Task: estimate the PBEsol ΔSCF on r2SCAN+rVV10 geometries result for an N atom (bonded to H and 2 C, and to Si of the surface) of intact adsorbed HNMe2 on pristine Si0.5Ge0.5(100) with buckled dimers in a p(2×2) arrangement (adsorbate coverage of 0.82 per nm²) (remark: one random arrangement of the alloy).
Answer: core-level N 1s binding energy (from the vacuum level of the adsorbate-free surface, calibrated to one measured line) 406.12 eV

Q: What does HSE06 ΔSCF on r2SCAN+rVV10 geometries give for an N atom (in C2H6N; bonded to 2 C, and to Ga of the surface) of the adsorbed product of the step Hf(NMe2)3* → Hf(NMe2)2* + NMe2* (earlier: Hf(NMe2)4 dissociates at its bond to NMe2) on InGaZnO4 (amorphous, bare surface) (adsorbate coverage of 0.86 per nm²) (remark: its lab check passed, but had no case like this; one small patch, and a learned potential made the glass; the product may have lower forms)?
A: The core-level N 1s binding energy (from the vacuum level of the adsorbate-free surface, calibrated to one measured line) is 403.59 eV.

Task: estimate the r2SCAN ΔSCF on r2SCAN+rVV10 geometries result for an N atom (bonded to 2 C and Zr, and to Si of the surface) of intact adsorbed Zr(NMe2)4 on F-terminated α-cristobalite SiO2(101) (4.9 F/nm²) (adsorbate coverage of 0.61 per nm²) (remark: its lab check passed, but had no case like this; at best metastable, as a reacted form is lower).
Answer: core-level N 1s binding energy (from the vacuum level of the adsorbate-free surface, calibrated to one measured line) 405.24 eV

Q: What does r2SCAN ΔSCF on r2SCAN+rVV10 geometries give for an N atom (bonded to 2 C, and to Ti of the surface) of intact adsorbed pyridine on hydroxylated anatase TiO2(001) slab with 4.7 terminally bound OH per nm² of surface (adsorbate coverage of 0.78 per nm²) (remark: the real surface's full reconstruction is left out)?
A: The core-level N 1s binding energy (from the vacuum level of the adsorbate-free surface, calibrated to one measured line) is 405.00 eV.

Task: estimate the RPBE ΔSCF on r2SCAN+rVV10 geometries result for an N atom (bonded to N, and to Co of the surface) of intact adsorbed N2 on pristine cobalt (0001) substrate (adsorbate coverage of 1.19 per nm²).
Answer: core-level N 1s binding energy (from the Fermi level, calibrated to one measured line) 400.05 eV

Task: estimate the r2SCAN ΔSCF on r2SCAN+rVV10 geometries result for a surface N atom (bonded to H and Al, and to Zr of the adsorbate; accepting an H bond from N, donating an H bond to N; level with the adsorbate-free surface's top heavy atom) beside the adsorbed product of the step N-H* + ZrCp(NMe2)3 → N-Zr(C5H5)(NMe2)2* + HNMe2 on AlN(10-10), with one NH2 on each top Al and one H on each top N (coverage 1.08 per nm²) (remark: its lab check passed, but had no case like this; the product may have lower forms).
Answer: core-level N 1s binding energy (from the vacuum level of the adsorbate-free surface, calibrated to one measured line) 399.80 eV, core-level N 1s binding-energy shift (relative to the substrate's own line) -1.07 eV, initial-state part of the N 1s shift (relative to the substrate's own line) -1.07 eV and final-state (screening) part of the N 1s shift (relative to the substrate's own line) 0.00 eV

Q: What does r2SCAN ΔSCF on r2SCAN+rVV10 geometries give for an N atom (bonded to 2 C and Si) of intact adsorbed SiH3(NEt2) on Ir(111) slab with a p(2×2) array of O adatoms in threefold fcc positions (¼ monolayer) (adsorbate coverage of 0.98 per nm²) (remark: its lab check passed, but had no case like this; at best metastable, as a reacted form is lower)?
A: The core-level N 1s binding energy (from the Fermi level, calibrated to one measured line) is 398.17 eV.

Task: estimate the HSE06 ΔSCF on r2SCAN+rVV10 geometries result for a surface N atom (bonded to 2 Si, and to Si of the adsorbate; 0.3 Å below the adsorbate-free surface's top heavy atom) beside intact adsorbed SiHCl3 on clean β-Si3N4(0001) slab (adsorbate coverage of 0.67 per nm²) (remark: its lab check passed, but had no case like this; the surface is metastable, as it has a lower form; at best metastable, as a reacted form is lower).
Answer: core-level N 1s binding energy (from the vacuum level of the adsorbate-free surface, calibrated to one measured line) 403.94 eV and core-level N 1s binding-energy shift (relative to the substrate's own line) 1.28 eV

Q: What does HSE06 ΔSCF on r2SCAN+rVV10 geometries give for an N atom (bonded to H and 2 C, and to Ga of the surface; donating an H bond to N) of intact adsorbed HNMe2 on bare GaN(10-10) (coverage 1.01 per nm²) (remark: its lab check passed, but had no case like this)?
A: The core-level N 1s binding energy (from the vacuum level of the adsorbate-free surface, calibrated to one measured line) is 405.35 eV and the core-level N 1s binding-energy shift (relative to the substrate's own line) is 3.57 eV.

Q: What does PBEsol ΔSCF on r2SCAN+rVV10 geometries give for a surface N atom (bonded to 5 Ti, and to In of the adsorbate; 0.1 Å below the adsorbate-free surface's top heavy atom) beside the adsorbed product of the step InMe3 → InMe2* + Me* on bare TiN(100) (coverage 0.86 per nm²) (remark: its lab check passed, but had no case like this; the product may have lower forms)?
A: The core-level N 1s binding energy (from the Fermi level, calibrated to one measured line) is 397.13 eV and the core-level N 1s binding-energy shift (relative to the substrate's own line) is -0.30 eV.

Task: estimate the PBEsol ΔSCF on r2SCAN+rVV10 geometries result for an N atom (bonded to 2 C and Al, and to Mo of the surface; one of 3 alike) of intact adsorbed Al(NMe2)3 on bare Mo(110) (coverage 0.89 per nm²) (remark: its lab check passed, but had no case like this).
Answer: core-level N 1s binding energy (from the Fermi level, calibrated to one measured line) 398.95 eV

Q: What does r2SCAN ΔSCF on r2SCAN+rVV10 geometries give for an N atom (in C2H7InNO; bonded to 2 C and In, and to Zn of the surface) of the adsorbed product of the step O-In(NMe2)2* + H2O → O-In(NMe2)(OH)* + HNMe2 (earlier: In(NMe2)3 monomer binds at O-H and loses NMe2 as HNMe2) on (0001) face of wurtzite-structure ZnO after hydroxylation, carrying 5.6 OH bridges per nm² (adsorbate coverage of 0.92 per nm²) (remark: its lab check passed, but had no case like this; the slab has an unscreened polarization field; the slab's own field lowers the top's lines by roughly 0.2 eV against the substrate's; the product may have lower forms)?
A: The core-level N 1s binding energy (from the vacuum level of the adsorbate-free surface, calibrated to one measured line) is 401.60 eV.

Task: estimate the PBEsol ΔSCF on r2SCAN+rVV10 geometries result for an N atom (bonded to 2 C and Si, and to Mg of the surface) of intact adsorbed SiH3(NMe2) on bare MgO(100) (coverage 0.71 per nm²) (remark: its lab check passed, but had no case like this).
Answer: core-level N 1s binding energy (from the vacuum level of the adsorbate-free surface, calibrated to one measured line) 403.20 eV

Task: estimate the HSE06 ΔSCF result for an added N atom (bonded to 4 Si at 1.76 to 1.96 Å; 2.3 Å into the 4H-SiC from the interface) at N on C's site with added H (charge +2; 0.5 Å into the 4H-SiC from the interface) in a stack of SiO2-covered 4H-SiC(11-20) (remark: atoms' shifts narrowly missed their lab check; one small model of the interface).
Answer: core-level N 1s binding energy (from the valence band maximum of 4H-SiC, calibrated to one measured line) 398.65 eV

Task: estimate the PBEsol ΔSCF on r2SCAN+rVV10 geometries result for an N atom (bonded to 2 C, and to Ga of the surface) of intact adsorbed pyridine on pristine In0.5Ga0.5As(110) (adsorbate coverage of 0.69 per nm²) (remark: its lab check passed, but had no case like this; the alloy is an ordered stand-in; less sure, as electrons probably drifted into a level that the hole pulls down).
Answer: core-level N 1s binding energy (from the vacuum level of the adsorbate-free surface, calibrated to one measured line) 404.73 eV

Task: estimate the r2SCAN ΔSCF on r2SCAN+rVV10 geometries result for an N atom (in Cl3H2NTa; bonded to 2 H and Ta; accepting an H bond from N) of the adsorbed product of the step N-TaCl4* + NH2 → N-TaCl3(NH2)* + Cl (earlier: TaCl5 binds at N-H and loses Cl as HCl) on θ-TaN(0001), with a full layer of NH in the places of the next N (adsorbate coverage of 1.12 per nm²) (remark: its lab check passed, but had no case like this; an idealized termination; the slab is probably too thin, so it may be 0.4 eV off; the product may have lower forms).
Answer: core-level N 1s binding energy (from the Fermi level, calibrated to one measured line) 397.92 eV, core-level N 1s binding-energy shift (relative to the substrate's own line) 0.02 eV, initial-state part of the N 1s shift (relative to the substrate's own line) -1.24 eV and final-state (screening) part of the N 1s shift (relative to the substrate's own line) 1.26 eV